First-principles data

Within RPA@r²SCAN, CaSnSe2 [P4/mmm] is found to have a formation energy referenced to the Fm-3m phases of SnSe and CaSe of 7.361 meV per atom.